DFT results

Ag₂Cd(CO₃)₂ [R3̄]; r²SCAN; average electron effective mass: 0.58 m_0
HfCrCo4 [F-43m]; r²SCAN; imaginary dielectric function ε2 (interband only) at 0.5 eV: 58; imaginary dielectric function ε2 (interband only) at 0.75 eV: 46; imaginary dielectric function ε2 (interband only) at 1 eV: 45; imaginary dielectric function ε2 (interband only) at 1.25 eV: 56; imaginary dielectric function ε2 (interband only) at 1.5 eV: 34; imaginary dielectric function ε2 (interband only) at 2 eV: 26
Ag₆PtF₁₂ [R3̄]; r²SCAN; magnetic polarization J: 0.082 T; spin polarization at the Fermi level: -100 %
AgAsS₂ [C2/c]; r²SCAN; E_hull: 0.0 meV atom⁻¹; cohesive energy per atom: 3.09 eV per atom; density: 4.50 g/cc [measured: AgAsS2 (smithite, C2/c): density 4.88 g/cm³ (directly measured on mineral)]
Sc₄Bi₂N [I4/mmm]; r²SCAN; unscreened intraband plasma energy: 2.78 eV; unscreened plasma energy (minimum over polarisation directions): 2.12 eV; lowest-energy plasmon: 14.84 eV; αs (opaque sample): 55 %; fraction of daylight transmitted by a 10-nm-thick film: 48 %; energy width ΔE of the hyperbolic window: 0.00 eV
ZrPdPtIn [F4̄3m]; r²SCAN; zirconium 4d occupation number per atom: 2.9; zirconium 4d band centre (filled states only, Fermi level at zero): -3.03 eV; palladium 4d occupation number per atom: 9.3; palladium 4d band centre (filled states only, Fermi level at zero): -3.43 eV; platinum 5d occupation number per atom: 8.9; platinum 5d band centre (filled states only, Fermi level at zero): -3.76 eV
GdMgPd [P6̄2m]; r²SCAN; size of the Mg NMR quadrupolar coupling CQ: 2.06 MHz; maximum magnesium nuclear quadrupole resonance (NQR) frequency: 0.569 MHz
Cs₃UNp₂Se₆ [C2/m]; r2SCAN+rVV10; effective mass of electrons at an angle of 3° to the crystallographic a axis: 0.25 m_0; electron mass parallel to the b-axis: 0.32 m_0; effective mass of electrons at an angle of 3° to the normal of the ab plane: 0.63 m_0
InSb2Te4 [Cmcm]; r2SCAN+rVV10; E_f: -0.1 eV per atom
La4Ru2Rh [Fdd2]; r²SCAN; mean Bader atomic volume of lanthanum: 23.5 Å³; mean Bader atomic volume of ruthenium: 28.8 Å³; mean Bader atomic volume of rhodium: 28.9 Å³
In₃HfF₉ [Cc]; r2SCAN shifted to the HSE06 gap; direct-transition absorption onset at α = 1 × 10⁴ cm⁻¹: 3.19 eV; calculated onset–gap separation (E_onset − E_gap): 0.20 eV; direct-transition absorption onset at α = 10 × 10⁴ cm⁻¹: 3.24 eV; absorption coefficient at 589 nm from direct transitions: 0.00 per μm; ideal PCE at 0.5 μm absorber thickness (direct transitions only): 2.7 %
GeTa₃(PO₄)₆ [R3]; r²SCAN; in-plane electron effective mass m*ab: 3.4 m_0; me* along c: 3.2 m_0